First-principles data

Q: What does DFT (r2SCAN) give for the (010) facet of cadmium antimonide CdSb in Pbca, #61 (d_slab = 8.4 Å)?
A: The E_surf is 0.39 J/m².

Q: What does DFT-PBEsol give for neutral Co on the Ta site in cobalt tantalum oxide CoTa2O6 in P42/mnm, #136 (36 atoms/cell)?
A: The net spin magnetisation per cell is 14 Bohr magnetons and the max. atomic spin moment ms is 2.752 Bohr magnetons.